Al2 As3 Ga4 P3 (P1) (uniaxial strain ε = -3% along [010]) was studied in DFT-r2SCAN, where its longest distance from As to its first shell of neighbours equals 2.450 Å and its mean transverse strain equals 0.716 %.

CuInO2 (R3m) (at 1.5 GPa) was studied in DFT-PBEsol, where its density of states within about 0.2 eV of the Fermi level equals 0.376 states/eV per atom and its mean Fermi velocity equals 1.911 10⁵ m/s.